{"compound": "Σ9 [1-10] (771)/(-5-57) ATGB in fcc Al", "method": "PBEsol", "remark": "not checked against measurements", "work of separation, W_sep [J/m^2]": 1.70}
{"compound": "polar Pca2₁ orthorhombic Hf0.5Zr0.5O2", "system": "(011) film, ε_xx = ε_yy = +1%, single SQS cell (Hf16Zr16O64)", "method": "r²SCAN+rVV10", "remark": "not checked against measurements", "mean strain-clamped static permittivity, electronic plus ionic": 23.9, "low-frequency dielectric constant along the growth direction at constant strain": 25.0, "orientationally averaged ε_∞": 4.89, "clamped static relative permittivity along a (long axis)": 20.8, "b-axis static k value at fixed strain": 25.7, "κ along the polar axis c (static, fixed strain)": 25.1}
{"compound": "bare Pt(111)", "system": "MoCl5 adsorbed on a full inhibitor layer of bis(dimethylamino)dimethylsilane (bound by SiMe2(NMe2)2 → SiC6H17N2* + ½ H2; 1.2 per nm²), 1.67 nm² cell, gas at 10 Pa", "method": "transition-state theory on rev-vdW-DF2//r²SCAN+rVV10", "remark": "not checked against measurements; its electronic state is in doubt; with estimated vibrations", "log10 of the equilibrium fractional coverage by the intact molecule at 400 °C, ignoring reactions": 0.0}
{"compound": "In-Ga-Zn oxide (amorphous, 2:3:1 metal atomic ratio)", "system": "O atom (neighbours Ga at 1.86 Å (which has 4 O), Zn at 1.93 Å (4 O), In at 2.11 Å (4 O); 2.98 Å from the defect) at an O vacancy (charge +1; the missing O was bonded to 1 In and 2 Ga; nearest metals Ga at 1.8 Å, In at 1.9 Å, Ga at 2.8 Å, Ga at 3.2 Å and Ga at 3.6 Å)", "method": "HSE06 on r²SCAN geometries", "remark": "not checked against measurements; a learned potential made the glass; this form is never the stable one in HSE06", "¹⁷O a_iso [MHz]": -48.7, "smallest-magnitude ¹⁷O A-tensor principal component [MHz]": -36.7, "¹⁷O HFC tensor principal value of intermediate magnitude [MHz]": -37.2, "¹⁷O hyperfine coupling A_zz (largest-magnitude principal value) [MHz]": -72.1}
{"compound": "gaseous tert-butanol (tBuOH)", "system": "C atom (bonded to 3 H and C; one of 3 alike), single molecule in vacuum", "method": "r²SCAN+rVV10", "r(C-H) [Å]": 1.09, "r(C-C) [Å]": 1.53}
{"compound": "*TiCl4 + *H → *TiCl3 + *HCl over Si-terminated TiSi(210) (cell axes b < c < a)", "method": "optB88-vdW//rev-vdW-DF2", "remark": "this method puts whole depositions too far uphill", "ΔE of reaction with adsorbates at infinite separation [eV]": 1.12}
{"compound": "gaseous Zr(NCO)3", "system": "name: tris(isocyanato)zirconium", "method": "ωB97M-V//ωB97X-D3(BJ)", "remark": "not checked against measurements; a ground state's spin is unsure", "AEA [eV]": 1.52}
{"compound": "Cu(111) (clean surface)", "system": "reaction [C4H4N]* + HfCl4 → Cl* + [C4H4N]HfCl3* at a full inhibitor layer of pyrrole (bound by pyrrole → C4H4N* + ½ H2; 4.0 per nm²), surface cell area 1.48 nm², p = 10 Pa", "method": "transition-state theory on optB88-vdW//r²SCAN+rVV10", "remark": "not checked against measurements; an unconfirmed saddle; with estimated vibrations", "log10 of the site-normalised net rate (s⁻¹) at 150 °C, parallel reactions not considered": 4.2, "log10 of the site-normalised net rate (s⁻¹) at 250 °C, parallel reactions not considered": 4.1, "log10 of the site-normalised net rate (s⁻¹) at 350 °C, parallel reactions not considered": 2.6}
{"compound": "gaseous FeCp2", "system": "name: bis(cyclopentadienyl)iron", "method": "B2GP-PLYP-D3(BJ)//ωB97X-D3(BJ)", "remark": "this method's mean absolute error is over its lab check's limit", "adiabatic ionization potential [eV]": 6.45}
{"compound": "isolated slab of 3 cation layers cleaved from bulk α-Al2O3 (corundum, R-3c) along the (01-12) plane", "system": "pristine surface, indexed using lattice parameters 4.8, 4.8 and 13.0 Å", "method": "r²SCAN+rVV10", "remark": "not checked against measurements; the k-mesh can miss a band edge", "ionization energy (IE) on the side with the higher vacuum energy [eV]": 7.67, "ionization energy (IE) on the side with the lower vacuum energy [eV]": 5.79, "χ (face with higher E_vac) [eV]": 3.66, "electron affinity of the surface with the lower vacuum level [eV]": 1.78, "calculated band-gap energy (counting any surface states) [eV]": 4.0}
{"compound": "hydroxylated monoclinic HfO2(-111), with 2.3 terminal OH and 2.3 bridging OH per nm²", "system": "N atom (in C10H31N5Ta; bonded to 2 C and Ta; one of 4 alike) of reacted Ta(NMe2)5 (turned into C10H31N5Ta (with H from the slab, on Hf and O)), coverage 0.76 per nm²", "method": "HSE06 ΔSCF on r²SCAN+rVV10 geometries", "remark": "its lab check passed, but had no case like this; other products may be lower", "N 1s binding energy (referenced to the vacuum level of the adsorbate-free surface, calibrated to one measured line) [eV]": 402.34}
{"compound": "single Cu adatom on Mg-substituted Co(0001) (Mg in 1/4 of the top layer)", "method": "r²SCAN+rVV10", "remark": "this method missed its lab check on metal adatoms; the added element's arrangement is assumed", "adsorption energy relative to the free atom (negative = bound) [eV]": -3.637}
{"compound": "bare amorphous InGaZnO4", "system": "C atom (bonded to 2 H, O and C) of intact adsorbed EtOH, coverage 0.86 per nm²", "method": "r²SCAN ΔSCF on r²SCAN+rVV10 geometries", "remark": "its lab check passed, but had no case like this; one small patch, and a learned potential made the glass", "C 1s binding energy (referenced to the vacuum level of the adsorbate-free surface, calibrated to one measured line) [eV]": 292.70}
{"compound": "In-Ga-Zn oxide (amorphous, 10:1:1 metal atomic ratio)", "system": "In atom (bonded to 5 O; 3.61 Å from the defect) at an O vacancy (charge 0; the missing O was bonded to 3 In; nearest metals In at 1.3 Å, In at 1.9 Å, In at 2.5 Å, In at 3.6 Å and In at 3.6 Å)", "method": "r²SCAN", "remark": "not checked against measurements; a learned potential made the glass; includes a lasting rearrangement of the glass; with the core hole its sign may differ", "initial-state ΔBE(In 1s) vs. the In mean in the defect-free film [eV]": 0.19, "defect-induced initial-state shift in the In 1s binding energy of the same atom [eV]": -0.03}
{"compound": "elementary step CH2N* → HCN* + H* at the Co/Si-terminated (100) surface of CoSi", "method": "harmonic transition-state theory on rev-vdW-DF2", "remark": "this method missed its lab check on barriers", "base-10 logarithm of the forward reaction rate constant in s⁻¹ at 200 °C": 5.0, "base-10 logarithm of the forward reaction rate constant in s⁻¹ at 300 °C": 6.6, "base-10 logarithm of the forward reaction rate constant in s⁻¹ at 400 °C": 7.7, "300 °C reverse rate constant per site at unit coverages, log10(k/s⁻¹)": 9.4}
{"compound": "sinoite (Si2N2O)", "system": "complex of a missing Si atom and F on the O site, charge -1, spin 1, about C1 symmetry, nucleus: F with 1 Si at 1.58 Å, part of the defect, 3.01 Å from the atom with the most spin", "method": "PBEsol on HSE06 geometries", "atomic spin population (Voronoi partitioning) [electrons]": 0.001}